## Ti3Cu intermetallic (space group Pm-3m), biaxial ε∥ = +0.5%, (110) plane
LDA results
mean density of states in a window of roughly ±0.2 eV centred on EF: 1.652 states/eV per atom
mean carrier speed at the Fermi energy: 1.703 10⁵ m/s
energy difference ΔE with respect to the unstrained lattice: 0.096 meV atom⁻¹
average in-plane normal stress (+ tensile, − compressive): 0.343 GPa

## PtAg3 intermetallic (space group Pm-3m), [001]–[110] shear strain: +2.4%
HSE06 results
mean density of states in a window of roughly ±0.2 eV centred on EF: 0.244 states/eV per atom
mean carrier speed at the Fermi energy: 11.52 10⁵ m/s

## ScMnPt2 intermetallic (space group P4/mmm), biaxial ε∥ = -1.2%, (001) plane
PBEsol results
mean density of states in a window of roughly ±0.2 eV centred on EF: 0.433 states/eV per atom
mean carrier speed at the Fermi energy: 4.220 10⁵ m/s
spin polarisation of the electronic states near the Fermi level: -81.31 %
maximum local spin moment: 3.523 Bohr magnetons
orbital moment m_orb of the most strongly magnetic element: 0.041 Bohr magnetons
average in-plane normal stress (+ tensile, − compressive): -3.224 GPa

## B19 WIr (space group Pmma)
PBEsol results
mean density of states in a window of roughly ±0.2 eV centred on EF: 0.611 states/eV per atom
mean carrier speed at the Fermi energy: 5.543 10⁵ m/s